Crystal; Symmetry; System; Functional; Remark; Result
alpha-zirconium nitride iodide; Pmmn; -; PBE+D3(BJ); -; direction-averaged hole mass mh (harmonic mean) 0.376 m0
zinc germanium nitride; Pna2_1; with the lattice vectors of ZnSiN2; revPBE+D3(BJ); -; direction-averaged hole mass mh (harmonic mean) 0.580 m0
TiMg2GeO6; R3; -1.6% biaxial strain parallel to (10-10); DFT (PBE); doubtful; direction-averaged hole mass mh (harmonic mean) 1.701 m0
Mo3WTe8; Imm2; at 3 GPa; r2SCAN meta-GGA; -; direction-averaged hole mass mh (harmonic mean) 1.268 m0
β-tetraphosphorus pentasulfide; -; applied [100]–[010] shear of +5.4%; LAK; -; direction-averaged hole mass mh (harmonic mean) 1.492 m0
W2SSe3; Pmn2_1; -1.5% biaxial strain parallel to (001); DFT-LDA; -; direction-averaged hole mass mh (harmonic mean) 0.871 m0
InScY2Ba4Se10; Cm; -; r2SCAN meta-GGA; -; direction-averaged hole mass mh (harmonic mean) 0.520 m0
InGaAlAs3; Cm; +1% uniaxial strain along [001]; DFT (PBEsol); -; "direction-averaged hole mass mh (harmonic mean) 0.087 m0; strain energy per atom 0.480 meV atom⁻¹; uniaxial stress (+ tensile, − compressive) 0.659 GPa"
TiWO5; Pmc21; +2% biaxial strain in the (001) plane, other dimensions held; DFT (PBE); doubtful; direction-averaged hole mass mh (harmonic mean) 4.320 m0
Al2Ga2P2AsSb; Cm; -1.5% biaxial strain in the (100) plane, other dimensions held; DFT (PBEsol); -; "direction-averaged hole mass mh (harmonic mean) 0.199 m0; strain energy per atom 6.071 meV atom⁻¹; mean in-plane stress σ∥ (positive = tensile) -2.824 GPa"
Sn2Zr2S7Se; P3m1; at 0.5 GPa; r2SCAN+rVV10; -; direction-averaged hole mass mh (harmonic mean) 0.335 m0
Ga3PAs2; I-4m2; on the lattice of Al3PAs2; DFT (PBEsol); -; direction-averaged hole mass mh (harmonic mean) 0.110 m0